{"formula": "Sc2PSbO8", "sg": "Cmmm", "xc": "PBEsol", "formation energy from the elements [eV/atom]": -2.50}
{"formula": "KCd2Hg2As3", "sg": "R-3m", "xc": "vdW-DF-cx", "formation energy from the elements [eV/atom]": -0.21}